Computed values

- MnTi3S6 (R-3): r²SCAN electrons per atom (filled shells, Mn 3d) 5.3, band centre from the Fermi level (filled shells, Mn 3d) -3.44 eV, electrons per atom (filled shells, Ti 3d) 2.7, band centre from the Fermi level (filled shells, Ti 3d) -3.34 eV, electrons per atom (filled shells, S 3p) 4.7, band centre from the Fermi level (filled shells, S 3p) -3.94 eV
- orthorhombic Eu2Rh5B4 (Fmmm): r²SCAN electrons per atom (filled shells, Eu 5d) 1.6, band centre from the Fermi level (filled shells, Eu 5d) -3.38 eV, electrons per atom (filled shells, Eu 4f) 6.7, band centre from the Fermi level (filled shells, Eu 4f) -0.38 eV, electrons per atom (filled shells, Rh 4d) 8.1, band centre from the Fermi level (filled shells, Rh 4d) -3.28 eV
- tetragonal RhInSn (I4/mmm): r²SCAN electrons per atom (filled shells, Sn 5s) 1.3, band centre from the Fermi level (filled shells, Sn 5s) -7.75 eV, electrons per atom (filled shells, Sn 5p) 2.4, band centre from the Fermi level (filled shells, Sn 5p) -3.52 eV
- tetragonal La2TiPt4Si3 (P-4m2): r²SCAN electrons per atom (filled shells, Pt 5d) 8.9, band centre from the Fermi level (filled shells, Pt 5d) -4.20 eV, electrons per atom (filled shells, Si 3p) 2.9, band centre from the Fermi level (filled shells, Si 3p) -3.84 eV
- Na3Y3HfSe8 (R-3m): r²SCAN+rVV10 electrons per atom (filled shells, Y 4d) 1.8, electrons per atom (filled shells, Hf 5d) 2.5, electrons per atom (filled shells, Se 4p) 4.8, band centre from the valence band top (filled shells, Se 4p) -1.83 eV
- hexagonal TiMoGaC (P63mc): r²SCAN electrons per atom (filled shells, Ti 3d) 2.9, band centre from the Fermi level (filled shells, Ti 3d) -2.78 eV, electrons per atom (filled shells, Mo 4d) 5.1, band centre from the Fermi level (filled shells, Mo 4d) -3.32 eV, electrons per atom (filled shells, Ga 4s) 1.2, band centre from the Fermi level (filled shells, Ga 4s) -6.50 eV
- La6CuAu5 (Immm): r²SCAN electrons per atom (filled shells, Au 5d) 9.5, band centre from the Fermi level (filled shells, Au 5d) -4.89 eV
- MgRuTeO6 (P42nm): r²SCAN electrons per atom (filled shells, Ru 4d) 5.8, band centre from the valence band top (filled shells, Ru 4d) -3.29 eV, electrons per atom (filled shells, Te 5s) 0.8, band centre from the valence band top (filled shells, Te 5s) -10.69 eV, electrons per atom (filled shells, Te 5p) 1.3, band centre from the valence band top (filled shells, Te 5p) -6.74 eV
- C10H13NO6 (P1): r²SCAN+rVV10 electrons per atom (filled shells, C 2p) 2.6, band centre from the valence band top (filled shells, C 2p) -4.65 eV, electrons per atom (filled shells, H 1s) 0.6, band centre from the valence band top (filled shells, H 1s) -5.98 eV, electrons per atom (filled shells, O 2p) 4.7, band centre from the valence band top (filled shells, O 2p) -3.46 eV
- K2Cu5(OH)4Cl8·2H2O (Pc): r²SCAN+U electrons per atom (filled shells, H 1s) 0.3, band centre from the valence band top (filled shells, H 1s) -6.52 eV, electrons per atom (filled shells, Cl 3p) 5.6, band centre from the valence band top (filled shells, Cl 3p) -1.54 eV
- trigonal KMnTc2O8 (P-3m1): r²SCAN electrons per atom (filled shells, O 2p) 4.8, band centre from the Fermi level (filled shells, O 2p) -5.37 eV
- tetragonal AgGaGeTe4 (I-4): r²SCAN+rVV10 electrons per atom (filled shells, Ag 4d) 9.9, band centre from the valence band top (filled shells, Ag 4d) -3.89 eV, electrons per atom (filled shells, Ga 4s) 1.2, band centre from the valence band top (filled shells, Ga 4s) -7.09 eV, electrons per atom (filled shells, Ga 4p) 1.9, electrons per atom (filled shells, Ge 4s) 1.4
- trigonal TaNb3In2C2 (P3m1): r²SCAN electrons per atom (filled shells, Ta 5d) 3.9, band centre from the Fermi level (filled shells, Ta 5d) -3.45 eV, electrons per atom (filled shells, Nb 4d) 4.1, band centre from the Fermi level (filled shells, Nb 4d) -3.16 eV, electrons per atom (filled shells, In 5s) 1.1, band centre from the Fermi level (filled shells, In 5s) -6.14 eV
- tetragonal RbKLi2S2 (P4mm): r²SCAN electrons per atom (filled shells, Rb 4p) 6.0, band centre from the valence band top (filled shells, Rb 4p) -10.51 eV, electrons per atom (filled shells, K 3p) 6.0, band centre from the valence band top (filled shells, K 3p) -13.54 eV, electrons per atom (filled shells, S 3p) 5.4, band centre from the valence band top (filled shells, S 3p) -0.94 eV
- orthorhombic Ca6AuBi5 (Cmmm): r²SCAN+rVV10 electrons per atom (filled shells, Au 5d) 9.9, band centre from the Fermi level (filled shells, Au 5d) -4.16 eV, electrons per atom (filled shells, Bi 6s) 1.9, band centre from the Fermi level (filled shells, Bi 6s) -10.80 eV, electrons per atom (filled shells, Bi 6p) 4.4, band centre from the Fermi level (filled shells, Bi 6p) -2.27 eV
- tetragonal La2FeRhSi2 (P-4m2): r²SCAN electrons per atom (filled shells, Rh 4d) 8.3, band centre from the Fermi level (filled shells, Rh 4d) -3.06 eV, electrons per atom (filled shells, Si 3p) 2.9, band centre from the Fermi level (filled shells, Si 3p) -2.87 eV